First-principles data

## MnPtHfO6 (space group P42nm)
r²SCAN+U and HSE06 results
maximum longitudinal piezoelectric modulus e: 0.58 C m⁻²
largest longitudinal piezoelectric modulus d: 2.0 pC/N
highest piezoelectric d constant for shear deformation: 2.5 pC/N
absolute value of the hydrostatic piezoelectric charge coefficient: 0.4 pC/N
maximum g_33 over all directions: 13.1 mV m/N
maximum piezoelectric coupling k² for the thickness mode: 0.5 %

## rhombohedral Li2TaNbO6 (space group R3)
r2SCAN meta-GGA results
maximum longitudinal piezoelectric modulus e: 4.55 C m⁻²
largest longitudinal piezoelectric modulus d: 29.1 pC/N
highest piezoelectric d constant for shear deformation: 57.9 pC/N
absolute value of the hydrostatic piezoelectric charge coefficient: 5.4 pC/N
maximum g_33 over all directions: 57.5 mV m/N
maximum piezoelectric coupling k² for the thickness mode: 22.2 %

## hexagonal La3MnGaS7 (space group P63)
r²SCAN and HSE06 results
maximum longitudinal piezoelectric modulus e: 1.77 C m⁻²
largest longitudinal piezoelectric modulus d: 50.1 pC/N
highest piezoelectric d constant for shear deformation: 52.6 pC/N
absolute value of the hydrostatic piezoelectric charge coefficient: 15.2 pC/N
maximum g_33 over all directions: 166 mV m/N
maximum piezoelectric coupling k² for the thickness mode: 18.2 %

## orthorhombic GaNbO4 (gallium niobate) (space group Pnc2)
r2SCAN meta-GGA results
maximum longitudinal piezoelectric modulus e: 1.33 C m⁻²
largest longitudinal piezoelectric modulus d: 11.1 pC/N
highest piezoelectric d constant for shear deformation: 28.0 pC/N
absolute value of the hydrostatic piezoelectric charge coefficient: 0.2 pC/N
maximum g_33 over all directions: 45.4 mV m/N
maximum piezoelectric coupling k² for the thickness mode: 2.4 %

## beta-mercury(II) iodate
r²SCAN+rVV10 and r²SCAN results
maximum longitudinal piezoelectric modulus e: 0.63 C m⁻²
largest longitudinal piezoelectric modulus d: 8.2 pC/N
highest piezoelectric d constant for shear deformation: 13.9 pC/N
absolute value of the hydrostatic piezoelectric charge coefficient: 10.4 pC/N
maximum g_33 over all directions: 65.9 mV m/N
maximum piezoelectric coupling k² for the thickness mode: 3.8 %

## RbGa3(SeO3)2F6 (space group P63mc)
r2SCAN meta-GGA results
maximum longitudinal piezoelectric modulus e: 0.22 C m⁻²
largest longitudinal piezoelectric modulus d: 5.5 pC/N
highest piezoelectric d constant for shear deformation: 12.3 pC/N
absolute value of the hydrostatic piezoelectric charge coefficient: 3.8 pC/N
maximum g_33 over all directions: 76.1 mV m/N
maximum piezoelectric coupling k² for the thickness mode: 1.1 %

## epsilon-GaTe (space group P-6m2)
r²SCAN+rVV10 and r²SCAN results
maximum longitudinal piezoelectric modulus e: 0.11 C m⁻²
largest longitudinal piezoelectric modulus d: 1.9 pC/N
highest piezoelectric d constant for shear deformation: 3.9 pC/N
absolute value of the hydrostatic piezoelectric charge coefficient: 0.0 pC/N
maximum g_33 over all directions: 18.5 mV m/N
maximum piezoelectric coupling k² for the thickness mode: 0.2 %

## tetragonal Zr2Pd2GaBi (space group I-42d)
r2SCAN meta-GGA results
maximum longitudinal piezoelectric modulus e: 0.19 C m⁻²
largest longitudinal piezoelectric modulus d: 1.5 pC/N
highest piezoelectric d constant for shear deformation: 3.1 pC/N
absolute value of the hydrostatic piezoelectric charge coefficient: 0.0 pC/N
maximum g_33 over all directions: 7.1 mV m/N
maximum piezoelectric coupling k² for the thickness mode: 0.1 %

## rhombohedral Ga7Te10 (space group R32)
r²SCAN+rVV10 and r²SCAN results
maximum longitudinal piezoelectric modulus e: 0.02 C m⁻²
largest longitudinal piezoelectric modulus d: 0.6 pC/N
highest piezoelectric d constant for shear deformation: 2.5 pC/N
absolute value of the hydrostatic piezoelectric charge coefficient: 0.0 pC/N
maximum g_33 over all directions: 6.2 mV m/N
maximum piezoelectric coupling k² for the thickness mode: 0.0 %

## BaMnF4 (space group Cmc21)
PBEsol+U results
maximum longitudinal piezoelectric modulus e: 0.46 C m⁻²
largest longitudinal piezoelectric modulus d: 13.5 pC/N
highest piezoelectric d constant for shear deformation: 22.0 pC/N
absolute value of the hydrostatic piezoelectric charge coefficient: 4.5 pC/N
maximum g_33 over all directions: 140 mV m/N
maximum piezoelectric coupling k² for the thickness mode: 3.4 %

## wurtzite manganese(II) selenide
r²SCAN and HSE06 results
maximum longitudinal piezoelectric modulus e: 0.20 C m⁻²
largest longitudinal piezoelectric modulus d: 5.3 pC/N
highest piezoelectric d constant for shear deformation: 7.6 pC/N
absolute value of the hydrostatic piezoelectric charge coefficient: 0.7 pC/N
maximum g_33 over all directions: 71.3 mV m/N
maximum piezoelectric coupling k² for the thickness mode: 0.6 %

## monoclinic In2Se3 (diindium triselenide) (space group Cc)
r²SCAN+rVV10 and r²SCAN results
maximum longitudinal piezoelectric modulus e: 0.31 C m⁻²
largest longitudinal piezoelectric modulus d: 7.1 pC/N
highest piezoelectric d constant for shear deformation: 12.6 pC/N
absolute value of the hydrostatic piezoelectric charge coefficient: 0.7 pC/N
maximum g_33 over all directions: 79.6 mV m/N
maximum piezoelectric coupling k² for the thickness mode: 1.9 %

## MoO2Br2 (space group Cc)
r²SCAN+rVV10 and r²SCAN results
maximum longitudinal piezoelectric modulus e: 2.02 C m⁻²
largest longitudinal piezoelectric modulus d: 47.9 pC/N
highest piezoelectric d constant for shear deformation: 60.6 pC/N
absolute value of the hydrostatic piezoelectric charge coefficient: 10.9 pC/N
maximum g_33 over all directions: 264 mV m/N
maximum piezoelectric coupling k² for the thickness mode: 42.5 %

## tetragonal YBiV2O8 (space group I-4m2)
r2SCAN meta-GGA results
maximum longitudinal piezoelectric modulus e: 0.09 C m⁻²
largest longitudinal piezoelectric modulus d: 0.2 pC/N
highest piezoelectric d constant for shear deformation: 5.6 pC/N
absolute value of the hydrostatic piezoelectric charge coefficient: 0.0 pC/N
maximum g_33 over all directions: 1.0 mV m/N
maximum piezoelectric coupling k² for the thickness mode: 0.0 %

## triclinic ZnInGaSe3S (space group P1)
r²SCAN+rVV10 and r²SCAN results
maximum longitudinal piezoelectric modulus e: 0.26 C m⁻²
largest longitudinal piezoelectric modulus d: 4.2 pC/N
highest piezoelectric d constant for shear deformation: 8.3 pC/N
absolute value of the hydrostatic piezoelectric charge coefficient: 0.3 pC/N
maximum g_33 over all directions: 48.7 mV m/N
maximum piezoelectric coupling k² for the thickness mode: 0.9 %

## orthorhombic Mg2AlTaN4 (space group Pmn21)
r2SCAN meta-GGA results
maximum longitudinal piezoelectric modulus e: 1.66 C m⁻²
largest longitudinal piezoelectric modulus d: 15.3 pC/N
highest piezoelectric d constant for shear deformation: 16.9 pC/N
absolute value of the hydrostatic piezoelectric charge coefficient: 4.1 pC/N
maximum g_33 over all directions: 122 mV m/N
maximum piezoelectric coupling k² for the thickness mode: 13.4 %

## AgAlSnSe4 (space group I-4)
r²SCAN+rVV10 and r²SCAN results
maximum longitudinal piezoelectric modulus e: 0.23 C m⁻²
largest longitudinal piezoelectric modulus d: 5.4 pC/N
highest piezoelectric d constant for shear deformation: 11.8 pC/N
absolute value of the hydrostatic piezoelectric charge coefficient: 0.0 pC/N
maximum g_33 over all directions: 60.9 mV m/N
maximum piezoelectric coupling k² for the thickness mode: 0.9 %

## triclinic HfTiO4 (hafnium titanate) (space group P1)
r2SCAN meta-GGA results
maximum longitudinal piezoelectric modulus e: 1.76 C m⁻²
largest longitudinal piezoelectric modulus d: 9.8 pC/N
highest piezoelectric d constant for shear deformation: 20.4 pC/N
absolute value of the hydrostatic piezoelectric charge coefficient: 5.5 pC/N
maximum g_33 over all directions: 33.4 mV m/N
maximum piezoelectric coupling k² for the thickness mode: 3.9 %

## Sr6Ru3O14 (space group P3)
PBEsol+U results
maximum longitudinal piezoelectric modulus e: 0.94 C m⁻²
largest longitudinal piezoelectric modulus d: 48.8 pC/N
highest piezoelectric d constant for shear deformation: 52.6 pC/N
absolute value of the hydrostatic piezoelectric charge coefficient: 12.5 pC/N
maximum g_33 over all directions: 268 mV m/N
maximum piezoelectric coupling k² for the thickness mode: 11.4 %

## La3Y13O24 (space group P1)
r2SCAN meta-GGA results
maximum longitudinal piezoelectric modulus e: 0.17 C m⁻²
largest longitudinal piezoelectric modulus d: 0.7 pC/N
highest piezoelectric d constant for shear deformation: 1.1 pC/N
absolute value of the hydrostatic piezoelectric charge coefficient: 0.7 pC/N
maximum g_33 over all directions: 6.0 mV m/N
maximum piezoelectric coupling k² for the thickness mode: 0.1 %

## AlTiO3 (space group P1)
r²SCAN+U and HSE06 results
maximum longitudinal piezoelectric modulus e: 0.82 C m⁻²
largest longitudinal piezoelectric modulus d: 2.6 pC/N
highest piezoelectric d constant for shear deformation: 4.9 pC/N
absolute value of the hydrostatic piezoelectric charge coefficient: 1.5 pC/N
maximum g_33 over all directions: 19.4 mV m/N
maximum piezoelectric coupling k² for the thickness mode: 1.3 %

## Zr2ON2 (space group P1)
r2SCAN meta-GGA results
maximum longitudinal piezoelectric modulus e: 0.21 C m⁻²
largest longitudinal piezoelectric modulus d: 0.8 pC/N
highest piezoelectric d constant for shear deformation: 1.3 pC/N
absolute value of the hydrostatic piezoelectric charge coefficient: 0.3 pC/N
maximum g_33 over all directions: 3.3 mV m/N
maximum piezoelectric coupling k² for the thickness mode: 0.0 %

## tetragonal BaSrAg2Te2F2 (space group P4mm)
r2SCAN meta-GGA results
maximum longitudinal piezoelectric modulus e: 0.10 C m⁻²
largest longitudinal piezoelectric modulus d: 4.5 pC/N
highest piezoelectric d constant for shear deformation: 6.3 pC/N
absolute value of the hydrostatic piezoelectric charge coefficient: 0.3 pC/N
maximum g_33 over all directions: 36.2 mV m/N
maximum piezoelectric coupling k² for the thickness mode: 0.1 %

## Ca2InGaS5 (space group Cmc21)
r2SCAN meta-GGA results
maximum longitudinal piezoelectric modulus e: 0.61 C m⁻²
absolute value of the hydrostatic piezoelectric charge coefficient: 11.3 pC/N
maximum piezoelectric coupling k² for the thickness mode: 2.7 %
largest thin-film piezoelectric coefficient e_31,f: 0.62 C m⁻²

## tetragonal MnSnGeO6 (space group P42nm)
r²SCAN+U and HSE06 results
maximum longitudinal piezoelectric modulus e: 0.11 C m⁻²
largest longitudinal piezoelectric modulus d: 0.4 pC/N
highest piezoelectric d constant for shear deformation: 0.8 pC/N
absolute value of the hydrostatic piezoelectric charge coefficient: 0.2 pC/N
maximum g_33 over all directions: 2.6 mV m/N
maximum piezoelectric coupling k² for the thickness mode: 0.0 %

## tetragonal Cu2InBSe4 (space group I-4)
r2SCAN meta-GGA results
maximum longitudinal piezoelectric modulus e: 0.15 C m⁻²
largest longitudinal piezoelectric modulus d: 1.8 pC/N
highest piezoelectric d constant for shear deformation: 4.0 pC/N
absolute value of the hydrostatic piezoelectric charge coefficient: 0.0 pC/N
maximum g_33 over all directions: 17.4 mV m/N
maximum piezoelectric coupling k² for the thickness mode: 0.2 %

## orthorhombic CsVO(PO4) (space group P212121)
r²SCAN+U and HSE06 results
maximum longitudinal piezoelectric modulus e: 0.07 C m⁻²
largest longitudinal piezoelectric modulus d: 1.9 pC/N
highest piezoelectric d constant for shear deformation: 4.0 pC/N
absolute value of the hydrostatic piezoelectric charge coefficient: 0.0 pC/N
maximum g_33 over all directions: 39.5 mV m/N
maximum piezoelectric coupling k² for the thickness mode: 0.2 %

## AlZrSbO6 (space group P42nm)
r2SCAN meta-GGA results
maximum longitudinal piezoelectric modulus e: 0.40 C m⁻²
largest longitudinal piezoelectric modulus d: 1.6 pC/N
highest piezoelectric d constant for shear deformation: 3.8 pC/N
absolute value of the hydrostatic piezoelectric charge coefficient: 0.7 pC/N
maximum g_33 over all directions: 11.1 mV m/N
maximum piezoelectric coupling k² for the thickness mode: 0.3 %

## triclinic MnGa2SeS3 (space group P1)
r²SCAN and HSE06 results
maximum longitudinal piezoelectric modulus e: 0.17 C m⁻²
largest longitudinal piezoelectric modulus d: 2.4 pC/N
highest piezoelectric d constant for shear deformation: 6.5 pC/N
absolute value of the hydrostatic piezoelectric charge coefficient: 0.3 pC/N
maximum g_33 over all directions: 33.3 mV m/N
maximum piezoelectric coupling k² for the thickness mode: 0.4 %

## monoclinic Cu2B2SeS3 (space group C2)
r2SCAN meta-GGA results
maximum longitudinal piezoelectric modulus e: 0.13 C m⁻²
largest longitudinal piezoelectric modulus d: 0.8 pC/N
highest piezoelectric d constant for shear deformation: 2.4 pC/N
absolute value of the hydrostatic piezoelectric charge coefficient: 0.2 pC/N
maximum g_33 over all directions: 9.1 mV m/N
maximum piezoelectric coupling k² for the thickness mode: 0.1 %

## InGeMoO6 (space group P42nm)
r²SCAN+U and HSE06 results
maximum longitudinal piezoelectric modulus e: 0.51 C m⁻²
largest longitudinal piezoelectric modulus d: 2.6 pC/N
highest piezoelectric d constant for shear deformation: 7.1 pC/N
absolute value of the hydrostatic piezoelectric charge coefficient: 0.6 pC/N
maximum g_33 over all directions: 9.8 mV m/N
maximum piezoelectric coupling k² for the thickness mode: 0.4 %

## LuBiO3 (space group R3c)
r2SCAN meta-GGA results
maximum longitudinal piezoelectric modulus e: 4.44 C m⁻²
largest longitudinal piezoelectric modulus d: 97.2 pC/N
highest piezoelectric d constant for shear deformation: 179 pC/N
absolute value of the hydrostatic piezoelectric charge coefficient: 50.1 pC/N
maximum g_33 over all directions: 149 mV m/N
maximum piezoelectric coupling k² for the thickness mode: 51.2 %